Calculated properties

orthorhombic Li2MgCl4 (#74)
functional: HSE06
theoretical band gap: 6.88 eV

cubic Ag3NbS4 (#215)
functional: r²SCAN
volume: 23.5 Å³/atom

tetragonal BiOI (P4/nmm), (001) surface
functional: band alignment in G0W0 (on r²SCAN's bands)
ionisation energy by G0W0 at the most stable face: 7.56 eV
electron affinity by G0W0: 4.79 eV

trigonal PbMg2I6(0001) slab (#164), another cut of the same face
functional: r²SCAN+rVV10
surface energy: 0.10 J/m2

CaCu5-type LaCu5 (P6/mmm)
functional: r²SCAN
theoretical band gap: 0.00 eV
experiment: band gap 0 eV (Haucke compound, a metal, no gap)

BaLaAu2 (Fm-3m)
functional: PBE
magnetic moment: 0.00 μB/atom

cubic CaSn3(221) slab (#221)
functional: r²SCAN+rVV10
work function: 3.72 eV

copper (111) held at 200 °C under a pressure of 100 Pa
functional: our DFT code (PBE)
lowest exchange energy with the second layer: 0.00 eV
barrier of O + H: 1.13 eV
log10 of the cleaning time in seconds: -0.05

hexagonal AcRh3B2 (#191)
functional: r²SCAN
volume: 14.2 Å³/atom

orthorhombic Ba5Pd3Sn2 (#63)
functional: r²SCAN+rVV10
density: 6.01 g/cm³
energy above competing phases: 128 meV/atom
cohesive energy: 3.75 eV/atom
states at Fermi level: 0.73 per eV per atom

GaAs with Zn impurities at 10^19.8 cm⁻³, grown at 695 °C under conditions corresponding to 0.9 on a scale from anion-poor (0) to anion-rich (1)
functional: VASP (PBEsol with hybrid band edges)
remark: in holes, at the solubility limit
log10 of the doping limit per cm³: 19.82

monoclinic AcAlN2 (#14)
functional: r²SCAN
volume: 15.7 Å³/atom

Zr11Ni8 (Immm)
functional: r²SCAN
magnetic moment: 0.00 μB/atom

NV⁻ center in 3C-SiC with 2.75% ¹³C and 1% ²⁹Si under (+1.5, −0.5, 0)% strain
functional: our DFT code (PBE, 216 sites) and PyCCE
nuclear memories per centre: 0.466
Ramsey time T2*: 1.30 µs
Hahn-echo time T2: 1.43 ms

Pd3Pt on Rh(111) at 50 °C and −1.7% strain
functional: VASP (RPBE)
d-band centre: -2.08 eV
lowest exchange energy with the second layer: 0.37 eV
M-CO stretch of atop CO: 485 cm⁻¹
desorption temperature: 343 K
CO coverage: 0.25 ML

Ge-doped GaAs (1.5×10¹⁴ cm⁻³) under +0.4% strain
functional: effective-mass theory with HSE06 parameters and dopant level
binding energy: 27.9 meV
rms radius: 3.48 nm